Computed values

[DFT-r2SCAN] Ba4PdTaO8(010) surface (Cmmm), 2 O termination above 2 Ba: azimuthally averaged tensile surface stress = 1.6 N/m
[DFT-r2SCAN] YPd2Ga3(0001) surface (P6/mmm), half a layer of Ga termination above YPd2: azimuthally averaged tensile surface stress = 1.4 N/m
[DFT-r2SCAN] BaPd3Sn2(10-10) surface (P6mm), half a layer of BaPd termination above Sn: azimuthally averaged tensile surface stress = 1.2 N/m
[r²SCAN+rVV10] LaSe2(100) surface (P4/nmm), LaSe2 termination above LaSe2: azimuthally averaged tensile surface stress = 0.4 N/m
[DFT-r2SCAN] MnCoAl2 (P4/mmm), (110) surface, ending in half a plane of MnCo over 2 Al: azimuthally averaged tensile surface stress = 1.4 N/m
[DFT-r2SCAN] lonsdaleite Ge(10-11) surface, Ge termination above Ge and Ge: azimuthally averaged tensile surface stress = 1.6 N/m
[r²SCAN+rVV10] Mg2CdZn2Te5(100) surface (I-4m2), Mg2CdZn2Te5 termination above Mg2CdZn2Te5: azimuthally averaged tensile surface stress = 0.3 N/m
[DFT-r2SCAN] Li3AuS2(011) surface (Ibam), half a layer of Li termination above S: azimuthally averaged tensile surface stress = 0.0 N/m
[DFT-r2SCAN] Ba3Au2(0001) surface (R-3), half a layer of Ba termination above 3 Ba: azimuthally averaged tensile surface stress = 0.5 N/m
[DFT-r2SCAN] Hf4Al11Si(114) surface (Pmmm), Hf4Al11Si termination above Hf4Al11Si: azimuthally averaged tensile surface stress = 2.4 N/m
[DFT-r2SCAN] CrVO4-type InPO4(010) surface, half a layer of In termination above 2 O: azimuthally averaged tensile surface stress = 0.1 N/m
[DFT-r2SCAN] Ba4YPt3O12(010) surface (C2/m), 2 O termination above 2 O and Ba4YPt3O4: azimuthally averaged tensile surface stress = -0.4 N/m
[DFT-r2SCAN] YSc (Pmma), (101) surface, ending in Sc over Y: azimuthally averaged tensile surface stress = 0.5 N/m
[DFT-r2SCAN] SnTa2O6(100) surface (C2/c), half a layer of Sn termination above O: azimuthally averaged tensile surface stress = -0.2 N/m
[DFT-r2SCAN] Ca3MgPd3 (Cmcm), (001) surface, ending in half a plane of Mg over Pd: azimuthally averaged tensile surface stress = 1.0 N/m
[DFT-r2SCAN] Ca4GaNbO8 (P21/c), (10-1) surface, ending in Ca over O: azimuthally averaged tensile surface stress = 0.8 N/m
[DFT-r2SCAN] LaB6(111) surface (Pm-3m), 3 B termination above La: azimuthally averaged tensile surface stress = 0.7 N/m
[DFT-r2SCAN] CeMg(001) surface (P4/mmm), half a layer of Mg termination above Ce: azimuthally averaged tensile surface stress = 0.7 N/m
[DFT-r2SCAN] VH2(101) surface (I4/mmm), H termination above V: azimuthally averaged tensile surface stress = 3.1 N/m
[r²SCAN+rVV10] C6H4AgN5(021) surface (P-1), H termination above AgCNH2: azimuthally averaged tensile surface stress = 0.0 N/m
[DFT-r2SCAN] Ba2(O2)F2(001) surface (C2/m), F termination above Ba: azimuthally averaged tensile surface stress = 0.9 N/m
[DFT-r2SCAN] Ba6Fe8S15(110) surface (I4/m), half a layer of Ba2S termination above S: azimuthally averaged tensile surface stress = 0.1 N/m
[DFT-r2SCAN] SrGe2(100) surface (Pnma), Sr termination above Ge: azimuthally averaged tensile surface stress = 0.6 N/m
[DFT-r2SCAN] Sc2ZrO (P63/mmc), (10-10) surface, ending in Zr (out of Sc2Zr) over 2 Sc (out of Sc2Zr) and 2 O: azimuthally averaged tensile surface stress = 1.4 N/m